WReS4 (space group Pmmn), sheet, 3 layers
functional: DFT-r2SCAN
density of states N(E) averaged over approximately E_F ± 0.2 eV: 0.454 states/eV per atom

tetragonal PbTiO3 (space group P4mm), Cr substituting for Ti, 1 in 8
functional: DFT-PBEsol
ΔE_sub: 4.20 eV

LuOBr, 2D sheet
functional: DFT-PBEsol
IP: 7.04 eV

ZrNiInSe3 (space group Cmcm), neutral nickel-on-zirconium antisite (Ni_Zr), periodic cell with 36 atoms
functional: DFT (LDA)
density of states N(E) averaged over approximately E_F ± 0.4 eV: 0.647 states/eV per atom

NiBi2O6 (space group P42/mnm), (001) surface, 19.5 Å film
functional: DFT-HSE06
density of states N(E) averaged over approximately E_F ± 0.2 eV: 0.083 states/eV per atom
spin polarization P close to the Fermi level: 87.53 %

Mn2Fe3Al4 (space group P-3m1), (10-10) surface, 3.5 Å thick film
functional: DFT-PBEsol
γ_surf: 2.50 J m-2

CaMgCu (space group P2_1/c)
functional: PET-MAD-S 1.6 (machine-learned potential)
E_form: -0.10 eV per atom

Ba2TlNbO6 (space group R-3), neutral Ba vacancy, 40-atom cell
functional: DFT (LDA)
total spin moment m_s of the cell: 1.984 μB
maximum local spin moment: 0.102 μB

Cu2HgSiSe2Te2 (space group Fmm2), (110) surface, 11.8 Å thick film
functional: DFT (LDA)
remark: doubtful: it includes the strain energy of another functional's geometry
γ_surf: 0.75 J m-2

Zr2Sb (space group I4/mmm)
functional: r2SCAN+SOC
density of states N(E) averaged over approximately E_F ± 0.2 eV: 0.645 states/eV per atom

SbAsTe3 (space group C2/m), lead dopant on an antimony site (Pb_Sb), 1 out of 6
functional: HSE06+D3(BJ)
calculated largest eigenvalue gap in the neighborhood of the Fermi level: 0.477 eV
calculated ε(lowest unoccupied) − ε(highest occupied): 0.000 eV

CoPd (space group P-6m2)
functional: GAM
calculated energy band gap: 0.00 eV
measured: Pd0.5Co0.5 (alloy): band gap = 0 eV (metallic, no gap)

Sr3Mg2 (space group P4/mbm), lanthanum dopant on a strontium site (La_Sr) (14-fold site), 1 out of 24
functional: PET-MAD-S 1.6 (machine-learned potential)
ΔE_sub: 0.45 eV

Au5Al (space group P-62m)
functional: DFT-PBEsol
a: 4.970 Å
length of lattice vector c: 4.664 Å

alpha-OsP4
functional: DFT-HSE06
atomic volume: 15.3 A^3/atom

Sc2Co6B (space group Fm-3m), neutral boron-site vacancy (V_B), periodic cell with 36 atoms
functional: PBEsol+DMFT
largest long-lived d-shell local moment in the paramagnetic state: 0.619 μB
largest instantaneous d-shell moment m_inst: 1.523 μB

Sc2Se3 (space group P21/m), (010) surface, 7.6 Å film
functional: mBEEF
remark: doubtful: it includes the strain energy of another functional's geometry
γ_surf: 0.61 J m-2

CoAl11 (space group P-3m1), neutral boron at an interstitial site (B_i), periodic cell with 48 atoms
functional: MS0
remark: doubtful
total spin moment m_s of the cell: 3.866 μB

Mg3BN3 (space group P63/mmc), Nb substituting for Mg (3-fold site), 1 in 24
functional: DFT-r2SCAN
a: 3.571 Å
length of lattice vector c: 15.74 Å
average distance from the dopant site to its 3 nearest neighbors: 2.086 Å
relative change in volume per atom: 0.387 %

CaGa2As2O7 (space group R32)
functional: MACE-MPA-0 (machine-learned potential)
E_form: -1.97 eV per atom

ScZnIn2 (space group P4/mmm)
functional: DFT-r2SCAN
density of states N(E) averaged over approximately E_F ± 0.4 eV: 0.367 states/eV per atom

BaAu3Si (space group P4/nmm)
functional: PET-MAD-S 1.6 (machine-learned potential)
C44: 30.80 GPa
Γ-point frequency of the computational cell's topmost phonon branch: 325.3 1/cm
Poisson's ratio ν_H in the Hill approximation: 0.341
isotropic aggregate V_P: 3.101 km/s
transverse acoustic velocity v_T in polycrystalline form: 1.524 km/s
elastic-constant Debye temperature T_D: 179.5 K

BaPd2P4 (space group I4/mmm), sulfur dopant on a phosphorus site (S_P), 1 out of 16
functional: WC
ΔE_sub: 0.38 eV

Fe3Co5Pd2 (space group P3m1), copper dopant on an iron site (Cu_Fe) (site 2 of 3), x_Cu = 11.1%
functional: DFT-PBEsol
a: 2.565 Å
length of lattice vector c: 20.49 Å
average distance from the dopant site to its 12 nearest neighbors: 2.551 Å
relative change in volume per atom: -0.040 %